DFT results

crystal & space group & functional & plasma energy [eV] & Fermi velocity vF (rms) [×10⁵ m/s] & bulk resistivity × electron mean free path [×10⁻¹⁶ Ω m²] & lowest Drude plasma frequency [eV] & Drude plasma energy (maximum over directions) [eV] & resistivity scaling figure of merit ρλ for the best axis [×10⁻¹⁶ Ω m²] \\
\hline
Ta2NiTe7 (tantalum nickel telluride) & C2/m, #12 & r2SCAN+rVV10 & 1.23 & 3.31 & 116 & 0.43 & 1.90 & 50.3 \\